First-principles data

Crystal & Symmetry & Case & Method & Remark & Result \\
\hline
monolayer PbI2 on PdTe2 & - & - & r2SCAN+rVV10 with HSE06 band edges & this method failed a lab check: a barrier's change between two contacts, against spectra & Schottky barrier to the conduction band 0.389 eV \\
monolayer Bi2Se3 on Td-MoTe2 & - & - & r2SCAN+rVV10 with HSE06 band edges & this method failed a lab check: a barrier's change between two contacts, against spectra & Schottky barrier to the conduction band -0.533 eV \\
Cu₂MgSiSe₂S₂ & Fmm2, orthorhombic & - & GW (G0W0@r2SCAN) & - & calculated bandgap energy 2.6 eV \\
LiTa₃O₈ & C2/c, monoclinic & Oᵢ & r2SCAN with HSE06 band edges & - & zero-phonon line for electron capture in charge state +1 3.13 eV; Franck–Condon shift for electron capture at charge +1 1.44 eV; emission peak energy for radiative electron capture in charge state +1 1.69 eV \\
Y₃Ni₈Ir & R3̄m, rhombohedral & 193Ir Mössbauer spectroscopy & r2SCAN & - & Ir quadrupole splitting -3.94 mm/s; electric field gradient V_zz at Ir -25.6 ×10²¹ V/m²; EFG asymmetry (Ir) 0.00 \\
CaZr₂Pt₂ & I4/mmm, tetragonal & - & r2SCAN & - & electric field gradient V_zz at Pt -23.0 ×10²¹ V/m²; EFG asymmetry (Pt) 0.00 \\
KAuF₄ & I4/mcm, tetragonal & - & r2SCAN & - & magnitude of e²qQ/h at the Au site 242 MHz; highest nuclear quadrupole resonance frequency of gold 121 MHz \\
La₂TaMoN₅ & P2₁, monoclinic & - & r2SCAN & - & elastic constant C11 136 GPa; elastic constant C12 42.2 GPa \\
NbCo₂Ru & P4/mmm, tetragonal & - & r2SCAN & With all its spins parallel, the crystal lies 62 meV per spin above this order in r2SCAN, which is far less than in the model. So its spins don't follow the model, and none of these values can be relied on & T_N 440 K; magnetic transition temperature from mean-field theory (MFT) 652 K; asymptotic Curie temperature -671 K; total magnon bandwidth W_mag 307 meV; maximum magnon velocity 74 km/s; magnon velocity (minimum) 44 km/s \\
La₂CeAu₂Zn₂Si₄ & Immm, orthorhombic & - & r2SCAN & - & average Bader charge of La 1.58 e; average Bader charge of Ce 1.56 e; average Bader charge of Au -1.44 e; average Bader charge of Zn -0.01 e; average Bader charge of Si -0.46 e \\
Ag₂AuAsTe₄ & P2/m, monoclinic & - & r2SCAN+rVV10 & - & electric field gradient V_zz at Au 16.0 ×10²¹ V/m²; EFG asymmetry (Au) 0.35; magnitude of e²qQ/h at the Au site 212 MHz; highest nuclear quadrupole resonance frequency of gold 108 MHz \\
SrPt2Sb2 & P4/nmm & - & r2SCAN & - & width of the energy range where the principal components of Re ε differ in sign 0.00 eV \\